DFT results

r²SCAN run on PbCd3Se4 in Pm-3m, no. 221 (remark: doubtful: the cell and its end members may not have kept one structure) finished: ΔE_mix vs. Fm-3m PbSe and Fm-3m CdSe = 47.07 meV atom⁻¹
HSE06 run on Pb5CdSe6 in C2/m, no. 12 (remark: doubtful: it includes the strain energy of another functional's geometry) finished: ΔE_mix vs. Fm-3m PbSe and Fm-3m CdSe = -3.272 meV atom⁻¹